formula & space group & system & theory & remark & result \\
\hline
Mo$_{3}$Si & Pm-3n, cubic & 0.2 at.% Si-rich & r2SCAN + dilute-defect thermodynamics & this method missed its lab check on diffusion in compounds & effective activation energy at 300 °C of diffusion by the Mo vacancy, formation plus migration 2.96 eV; effective activation energy at 300 °C of diffusion by the Si vacancy, formation plus migration 9.08 eV; effective activation energy at 300 °C of diffusion by the Mo antisite-vacancy pair, formation plus migration 12.32 eV; effective activation energy at 300 °C of diffusion by the Si antisite-vacancy pair, formation plus migration 3.04 eV; effective activation energy at 300 °C of diffusion by the divacancy, formation plus migration 8.08 eV; effective activation energy at 300 °C of diffusion by the Mo interstitial, formation plus migration 8.95 eV \\
Mo(110) with one threefold-site O atom per two top-layer Mo atoms (2×1 periodicity) & - & surface Mo atom (bonded to H, O and 10 Mo, and to C of the adsorbate; 1.0 Å below the adsorbate-free surface's top heavy atom) beside intact adsorbed GaMe3, adsorbed at an areal density of 0.89/nm² & r2SCAN on r2SCAN+rVV10 geometries & at best metastable, as a reacted form is lower & Bader charge of Mo (ground state) 0.52 e; Bader charge of Mo (with the core hole, counting its charge) 0.08 e \\
an isolated pair of neutral Ne and Kr atoms & - & lowest electronic state found, relative to the separate atoms & scalar-relativistic CCSD(T) & the same calculation in r2SCAN missed its lab check on noble gases' repulsion below 80 eV & interaction energy (2.8 Å apart) 0.095 eV; interaction energy (3 Å apart) 0.041 eV \\
H/Si(100)-(2×1) (1 ML, one H per dimer atom) & - & surface Si atom (bonded to H and 2 Si, and to Ga of the adsorbate; 0.2 Å above the adsorbate-free surface's top heavy atom) beside reacted GaMe3 (split into C2H6Ga (on Si) and CH3 (on Si)), adsorbed at an areal density of 0.85/nm² & r2SCAN+rVV10 & other products may be lower & bond length Si-H 1.51 Å; bond length Si-Si 2.36 Å; bond length Si-Ga (to the adsorbate) 2.41 Å \\
cerium-doped ZrO$_{2}$, antipolar orthorhombic phase (Pbca), dopant concentration 6.25% of cation sites & - & lattice-matched to the polar phase's (111) plane under -1% biaxial strain, own minimum-energy orientation, cation disorder from a single Zr$_{30}$Ce$_{2}$O$_{64}$ SQS & DFT (PBEsol) & not checked against measurements & energy relative to the polar Pca21 film -7.9 meV per formula unit \\
low-cristobalite SiO$_{2}$ (101) facet terminated by single silanols at 4.9/nm² & - & surface O atom (bonded to Si, and to Zr of the adsorbate; 0.3 Å below the adsorbate-free surface's top heavy atom) beside the adsorbed product of the step O-ZrCl3* + NH3 → O-ZrCl2(NH2)* + HCl (earlier: ZrCl4 binds at O-H and loses Cl as HCl), adsorbed at an areal density of 0.61/nm² & PBEsol ΔSCF on r2SCAN+rVV10 geometries & its lab check passed, but had no case like this; the product may have lower forms & core-level O 1s binding energy (from the vacuum level of the adsorbate-free surface, calibrated to one measured line) 537.14 eV; core-level O 1s binding-energy shift (relative to the substrate's own line) -0.80 eV \\
RuCl2(CO)3(a) → RuCl2(CO)2(a) + CO(a) on hydrogen-precovered ruthenium (0001) at 9.8 H nm⁻² & - & slab area 1.02 × 10⁻¹⁴ cm² per cell & optB88-vdW//rev-vdW-DF2 & the same calculation in rev-vdW-DF2 missed its lab check on clean surfaces' barriers & activation barrier from the adsorbed reactant 0.11 eV; energy of the transition state relative to the gas-phase reactant -3.46 eV; energy of the transition state less that on the clean surface, both relative to the gas 1.09 eV \\
GaN & P63mc & I2 stacking fault on (0001), under 3% tensile strain along the plane's normal, counting the work against that constant stress & HSE06 on r2SCAN geometries & not checked against measurements & fault energy 57.6 mJ/m² \\
gas-phase reaction SiH3(NMe2) → SiH2(NMe2) + H & - & - & CCSD(T)//PBE0-D3(BJ) & - & bond dissociation enthalpy at 298 K 373.1 kJ/mol \\
cubic diamond (C) & - & Cd$_{\mathrm{C}}$ center, energetically preferred configuration in each charge state & r2SCAN meta-GGA & - & transition level above valence band (+1/0) 1.19 eV; pressure coefficient of the transition level's height above the valence band (+1/0) 2 meV/GPa; pressure coefficient of the transition level's depth below the conduction band (+1/0) 3 meV/GPa \\
O$_{2}$ interstitial in amorphous InGaZnO$_{4}$ with a low mass density of 5.24 g cm⁻³ & - & site next to a void, relaxing at q = 0 to triplet O$_{2}$ with no O–metal bonds & DD-PBE0 & a learned potential made the glass; not checked against measurements, and a related check on crystals missed; one site in one model & transition level below conduction band (0/-2) 0.61 eV; transition level below conduction band (0/-1) 0.55 eV; transition level below conduction band (-1/-2) 0.67 eV \\
gaseous Ru(PhEt)(cod) & - & name: (1,5-cyclooctadiene)(ethylbenzene)ruthenium & ωB97M-V without VV10//ωB97X-D3(BJ) & not checked against measurements & mean static electronic polarizability 30.8 Å³ \\
fragmentation of surface-bound SiCl$_{3}$OCH(CH$_{3}$)$_{2}$ into surface-bound CH$_{3}$CH(CH$_{3}$)O and SiCl$_{3}$ on the Si-terminated (021) plane of C49-type TiSi$_{2}$ (a shortest, b longest) & - & - & harmonic transition-state theory on r2SCAN+rVV10//rev-vdW-DF2 & the same calculation in rev-vdW-DF2 missed its lab check on barriers; a lower path, on which other bonds change too, may exist & log10 of the forward rate constant in s⁻¹ (200 °C) -4.4; log10 of the forward rate constant in s⁻¹ (300 °C) -1.7; log10 of the forward rate constant in s⁻¹ (400 °C) 0.3; log10 of the backward rate constant in s⁻¹ (300 °C, per site at unit coverages) -10.6; log10 of the reaction probability per collision from the gas (300 °C) -14.3 \\
isolated neutral Mn–Zn atom pair & - & pair potential normalized to the Coulomb repulsion of the bare nuclei, lowest electronic state obtained & scalar-relativistic r2SCAN & not checked against measurements & screening function (0.6 Å apart) 0.0353; screening function (0.7 Å apart) 0.0237; screening function (0.8 Å apart) 0.0165; screening function (0.9 Å apart) 0.0117; screening function (1 Å apart) 0.00819; screening function (1.1 Å apart) 0.00577 \\
aqueous cleavage of the Si-O bond of Si(OH)2(O⁻)-OSiH3 (a cluster model of SiO2 in an alkali) by acid hydrolysis with H3O⁺ & - & 3 additional explicit waters, etchant concentration 1 mol/L, associative mechanism, alternative to the lowest-energy path located & ωB97M-V/SMD//B3LYP-D4 & this method missed its lab check & Gibbs energy barrier at 25 °C (largest rise from the reactants or any minimum reached first) 78.0 kJ/mol \\
gaseous InF3(OMe2)⁺ & - & doublet, in loosely held pieces, cation of: (dimethyl ether)trifluoroindium & ωB97X-D3(BJ) & - & shortest In-F distance 1.890 Å; In-O distance 4.376 Å \\